First-principles data

Q: What does transition-state theory on PBE0-D3(BJ) give for the gas-phase reaction Si(NEtMe)4 → SiH(NEtMe)3 + MeN=CHMe (remark: not checked against measurements)?
A: The log10 of the high-pressure-limit rate constant in s⁻¹ at 200 °C is -21.6, the log10 of the high-pressure-limit rate constant in s⁻¹ at 300 °C is -15.5 and the log10 of the high-pressure-limit rate constant in s⁻¹ at 400 °C is -11.2.

Q: What does transition-state theory on ωB97M(2)//PBE0-D3(BJ) give for the gas-phase reaction BiH2(OEt) → BiH2(OH) + C2H4 (remark: not checked against measurements)?
A: The log10 of the high-pressure-limit rate constant in s⁻¹ at 200 °C is -14.7, the log10 of the high-pressure-limit rate constant in s⁻¹ at 300 °C is -9.7 and the log10 of the high-pressure-limit rate constant in s⁻¹ at 400 °C is -6.2.